Computed values

When Li3SbS4 (space group Pmn2_1) is calculated with DFT (r2SCAN), the formation energy per atom is -0.99 eV atom⁻¹.
When Y3AgSiS7 (space group P6_3) is calculated with hybrid DFT (HSE06), the formation energy per atom is -1.65 eV atom⁻¹.
We ran DFT (r2SCAN) on K2BaI4 (potassium barium iodide) (space group Fd-3m) and found that its net spin moment is 0.00 μ_B/atom.
We ran hybrid DFT (HSE06) on La2LuCl9 (lanthanum lutetium chloride) (space group P6_3) and found that its average volume per atom is 32.0 Å^3/atom.